Computed values

We ran r²SCAN+rVV10 on C2H2O4Pb (P212121, #19) and found that its valence-band separation Ev1 − Ev2 is 0.02 eV.
When K3Na2TlBr6 (C2/m) is calculated with r²SCAN+rVV10, the nearest-neighbour bond length d(Na–Br) is 2.99 Å, the nearest-neighbour bond length d(K–Br) is 3.15 Å and the nearest-neighbour bond length d(Tl–Br) is 3.23 Å.
When Ba2CdAl7 (P-4m2, #115) is calculated with DFT (r2SCAN), the average Bader volume of Ba is 27.0 Å3, the average Bader volume of Cd is 27.2 Å3 and the average Bader volume of Al is 22.8 Å3.
We ran DFT (r2SCAN) on LaCrS3 (Pnma, #62) and found that its ⟨q_Bader⟩(La) is 1.92 e, its ⟨q_Bader⟩(Cr) is 1.40 e and its ⟨q_Bader⟩(S) is -1.11 e.
We ran DFT (r2SCAN) on Ba2RhZn3Ge4 (P-4m2) and found that its ρλ figure of merit along the worst transport axis is 39.2 ×10⁻¹⁶ Ω m².
When BaPuS3 (Pnma, #62) is calculated with r²SCAN+rVV10, the electron effective mass me* along the a direction is 4.6 m_0, the effective mass of electrons along the crystallographic c axis is 6.3 m_0 and the electron effective mass me* along the b direction is 6.8 m_0.
We ran DFT (r2SCAN) on La3Y (Cmmm) and found that its lanthanum 5d density of states at the Fermi energy per eV per lanthanum atom is 1.25, its lanthanum 4f density of states at the Fermi energy per eV per lanthanum atom is 0.15 and its yttrium 4d density of states at the Fermi energy per eV per yttrium atom is 1.31.
When Y5ScAl6 (Immm) is calculated with DFT (r2SCAN), the ρλ figure of merit along the worst transport axis is 27.4 ×10⁻¹⁶ Ω m².
We ran r²SCAN+rVV10 on KCe2Se4 (Imma, #74) and found that its Vzz at the K nucleus is 0.54 ×10²¹ V/m², its quadrupole asymmetry parameter for potassium is 0.19, its K quadrupolar coupling magnitude is 0.790 MHz and its highest nuclear quadrupole resonance frequency of potassium is 0.397 MHz.
We ran r²SCAN+U on Tl2MnCrF6 (I4/mmm) and found that its atomic volume is 15.4 Å^3/atom.
We ran r²SCAN+U on KCeVWO6 (Cm, #8) and found that its energy above the ground-state hull is 46 meV per atom and its density ρ is 6.86 g/cm³.
When Bi2SeCl2 (C2/m, #12) is calculated with r²SCAN+rVV10 shifted to the HSE06 gap, the calculated absorption onset energy minus bandgap is 0.51 eV, the direct optical absorption onset E_onset at 10 μm⁻¹ is 2.33 eV, the direct absorption coefficient at 589 nm is 5.1 per μm and the ideal PCE at 0.5 μm absorber thickness (direct transitions only) is 19.5 %.
We ran DFT (r2SCAN) on Y6Au2Se (P21/c, #14) and found that its average Bader volume of Y is 22.7 Å3, its average Bader volume of Au is 42.7 Å3 and its average Bader volume of Se is 30.3 Å3.
We ran DFT (r2SCAN) on Y2Sc2Sn2O (I4/mmm, #139) and found that its yttrium 4d density of states at the Fermi energy per eV per yttrium atom is 0.73, its scandium 3d density of states at the Fermi energy per eV per scandium atom is 0.74, its tin 5s density of states at the Fermi energy per eV per tin atom is 0.005, its tin 5p density of states at the Fermi energy per eV per tin atom is 0.19 and its oxygen 2p density of states at the Fermi energy per eV per oxygen atom is 0.044.
When La3IrPd2 (Cmmm, #65) is calculated with DFT (r2SCAN), the Pd 4d orbital occupancy per atom is 9.3 and the centre of gravity of the occupied Pd 4d states with respect to the Fermi energy is -3.21 eV.
We ran DFT (r2SCAN) on Sr2AgGeSi2 (Fmmm, #69) and found that its stiffness coefficient c44 is 34.0 GPa, its stiffness coefficient c55 is 56.6 GPa and its stiffness coefficient c66 is 32.8 GPa.
We ran r²SCAN+U on Co2O(AsO4) (Pnnm, #58) and found that its average Bader volume of Co is 9.3 Å3, its average Bader volume of As is 7.7 Å3 and its average Bader volume of O is 14.2 Å3.
When La8Si5ON14 (P-1) is calculated with DFT (r2SCAN), the O 2p orbital occupancy per atom is 4.9, the occupied O 2p band center relative to the valence band maximum is -3.87 eV, the N 2p orbital occupancy per atom is 4.2 and the occupied N 2p band center relative to the valence band maximum is -2.17 eV.
When the 121Sb Mössbauer effect in La3SbTe2 (Immm, #71) is calculated with r²SCAN+rVV10, the δIS (Sb, rel. to InSb) is 1.21 mm/s, the signed quadrupole coupling constant (QCC) of Sb is -1.17 mm/s, the Vzz at the Sb nucleus is 2.67 ×10²¹ V/m² and the quadrupole asymmetry parameter for antimony is 0.55.
When LiZr4S8 (F-43m, #216) is calculated with DFT (r2SCAN), the calculated electronic band gap is 0.00 eV.
When Mg3Pt12Zn (P4/mmm, #123) is calculated with DFT (r2SCAN), the Pt–Pt nearest-neighbor distance is 2.75 Å, the nearest-neighbour bond length d(Pt–Zn) is 2.75 Å and the nearest-neighbour bond length d(Mg–Pt) is 2.77 Å.
We ran r²SCAN+rVV10 on Ba3BiP (Pnma, #62) and found that its CBM effective mass is 0.24 m_0.
When SrPd(PO4)2 (C2/c, #15) is calculated with DFT (r2SCAN), the energy above the ground-state hull is 4 meV per atom, the cohesive energy per atom is 5.11 eV atom⁻¹ and the density ρ is 4.18 g/cm³.
When Mg2Co3Si (R-3m, #166) is calculated with DFT (r2SCAN), the modulus of rigidity is 77.0 GPa, the Young's modulus of elasticity is 193 GPa, the ν is 0.25, the density ρ is 5.30 g/cm³, the inverse volume compressibility is 129 GPa and the elastic anisotropy index Aᵁ is 0.41.
When KSr2IrH8 (P-3m1, #164) is calculated with r²SCAN shifted to the HSE06 gap, the n∞ is 1.96, the ε_inf is 3.83, the refractive index at 589 nm is 2.03, the Δn (long-wavelength limit) is 0.006, the Δn(589 nm) is 0.012 and the V-number is 19.
We ran DFT (r2SCAN) on PtIn4 (P4/mmm, #123) and found that its wavelength of the dip in reflectivity is 610 nm and its R_min at the reflectivity dip is 62 %.
We ran DFT (r2SCAN) on Ti4VIr3 (Pmmm, #47) and found that its density of states at the Fermi level with spin-orbit coupling is 0.54 per eV per atom and its cohesive energy with SOC is 6.09 eV atom⁻¹.
When the 151Eu Mössbauer effect in EuYF5 (C2/c, #15) is calculated with DFT (r2SCAN), the δIS (Eu, rel. to EuF3) is -15.6 mm/s, the signed quadrupole coupling constant (QCC) of Eu is 11.00 mm/s, the Vzz at the Eu nucleus is 8.75 ×10²¹ V/m² and the quadrupole asymmetry parameter for europium is 0.38.
When KSrCuBr4 (P21/m, #11) is calculated with r²SCAN+rVV10, the average Bader volume of K is 22.0 Å3, the average Bader volume of Sr is 19.4 Å3, the average Bader volume of Cu is 14.9 Å3 and the average Bader volume of Br is 37.8 Å3.
We ran DFT (r2SCAN) on rutile HfO2 (P42/mnm, #136) and found that its Hf 5d orbital occupancy per atom is 1.6, its occupied Hf 5d band center relative to the valence band maximum is -3.34 eV, its O 2p orbital occupancy per atom is 5.0 and its occupied O 2p band center relative to the valence band maximum is -2.33 eV.
We ran DFT (r2SCAN) on Sr5Ge3 (I4/mcm, #140) and found that its volume-normalised absorption cross-section of a small spherical particle in water over 400–700 nm is 13 μm²/μm³ and its volume-normalised absorption cross-section of a small spherical particle in water over 700–1350 nm is 3.8 μm²/μm³.
We ran r²SCAN+rVV10 on BaICl (Pnma, #62) and found that its effective hole mass along the crystallographic c axis is 0.87 m_0, its effective mass of holes in the b direction is 1.7 m_0 and its a-axis hole mass mh,a is 3.8 m_0.